amorphous InGaZnO4 quenched at 3 K/ps, O atom (neighbours Ga at 1.88 Å (which has 4 O), Ga at 1.92 Å (3 O), Zn at 1.98 Å (4 O), Zn at 2.19 Å (4 O); 2.12 Å from the defect) at an O vacancy (charge 0; the missing O was bonded to 1 In, 1 Ga and 1 Zn; nearest metals Ga at 1.5 Å, Zn at 1.8 Å, In at 1.8 Å, In at 3.4 Å and Zn at 3.4 Å) by DFT (r2SCAN) (remark: not checked against measurements; a learned potential made the glass; with the core hole its sign may differ) => initial-state chemical shift of the O 1s binding energy from its mean in the defect-free film 0.43 eV, change in the atom's initial-state O 1s binding energy on introducing the defect 0.61 eV
Mg,O-codoped wurtzite Al0.67Sc0.33N with 8.33% of the cation sites occupied by Mg and 8.33% of the anion sites by O, zero pressure, one Al28Sc16Mg4N44O4 SQS by hybrid DFT (HSE06) (remark: this method missed its lab check) => theoretical band gap Eg (counting any defect levels) 4.37 eV
gaseous AsO(OH), name: hydroxooxoarsenic by ωB97M-V//ωB97X-D3(BJ) => As 4p AO contribution to the excess-electron MO (optimized anion) 67 %, O 2p AO contribution to the excess-electron MO (optimized anion) 28 %, weight of the relaxed anion's excess-electron orbital outside the span of the occupied free-atom shells 5 %, rms radius of the added electron's orbital at the anion equilibrium geometry 1.8 Å
gas-phase reaction SiH2(py) → SiH2 + pyridine, py: pyridine by a collision-limit estimate on ωB97M-V//PBE0-D3(BJ) (remark: not checked against measurements) => log10 of an upper bound on the high-pressure rate constant in s⁻¹ at 200 °C 3.9, log10 of an upper bound on the high-pressure rate constant in s⁻¹ at 300 °C 6.3, log10 of an upper bound on the high-pressure rate constant in s⁻¹ at 400 °C 7.9
a-TiO2 slab with 4.1 surface OH per nm², reaction O-H* + MoO2Br2 → O-MoOBr2(OH)*, 1.46 nm² supercell by optB88-vdW//r²SCAN+rVV10 (remark: r2SCAN+rVV10 missed its lab check on barriers; a higher saddle may lie on the way; an unconfirmed saddle; one patch of a glass that a learned potential made) => activation barrier from the adsorbed state 0.88 eV, transition-state energy referenced to the reactants at infinite separation -0.32 eV
Si(100)-(2×1):H, one H per surface dimer atom, reaction Si-H* + ZrCl4 → Si-ZrCl3* + HCl (ligand exchange on a hydrogen-ended surface), 1.18 nm² surface cell by HSE06-D3(BJ)//r²SCAN+rVV10 (remark: not checked against measurements) => adsorption energy before reaction, E(adsorbed) − E(separated) -0.71 eV, reaction energy with both reactants and products at infinite separation 1.07 eV, product-complex energy relative to the separated reactants (products adsorbed, not yet desorbed) 0.66 eV, E_des (product) 0.41 eV
Nb(110) clean surface, reaction MoO2Cl2 → MoO2Cl* + Cl* (dissociative adsorption), 1.23 nm² surface cell by r²SCAN+rVV10 (remark: other bonds change too) => ZPE contribution to the overall reaction energy, from the separated reactants to the product -0.02 eV
intermediate of the gas-phase ligand exchange Ir(acac)(cod) + Si2H6 → IrH(cod) + CH3C(O)CHC(CH3)OSiH2SiH3, singlet, whose only reacting bonds are the old Ir-O and the new Ir-H; acac: acetylacetonate, cod: 1,5-cyclooctadiene by PW6B95-D3(BJ)//ωB97X-D3(BJ) (remark: not checked against measurements) => enthalpy relative to the separated reactants at 298 K -46.1 kJ/mol
gaseous Ru(dmpd)⁻, triplet, anion of: (2,4-dimethylpentadienyl)ruthenium by ωB97M-V//ωB97X-D3(BJ) (remark: the singlet is spin-contaminated, so the true gap is probably about twice this) => electronic energy difference (singlet minus triplet) 0.25 eV
bixbyite In2O3 in Ia-3, Hf on In's site, on the 24d site with 6 O neighbours at a mean 2.19 Å by DD-RSH-CAM => d_min(Hf–O), q = +1 2.07 Å, displacement of Hf from the lattice site in charge state +1 0.00 Å
polar orthorhombic (Pca21) ZrO2 with Ba on 3.12% of the cation sites and compensating vacancies on 1.56% of the O sites, (111) film at -3% biaxial strain, one quasi-random Zr31BaO63 cell, single domain, axis 1 the long one and 3 along the polarization as counted from fluorite by r²SCAN+rVV10 (remark: not checked against measurements) => effective d33 of a film clamped by its substrate, along the film normal -5.20 pm/V
As2LaRu2 in I4/mmm, after r2SCAN structural relaxation by DFT (PBEsol) => areal ballistic conductance for transport normal to the (001) plane 0.685 ×10¹⁵ S/m², areal ballistic conductance for transport normal to the (100) plane 0.382 ×10¹⁵ S/m², areal ballistic conductance for transport normal to the (110) plane 0.365 ×10¹⁵ S/m², areal ballistic conductance for transport normal to the (101) plane 0.445 ×10¹⁵ S/m², areal ballistic conductance for transport normal to the (111) plane 0.409 ×10¹⁵ S/m²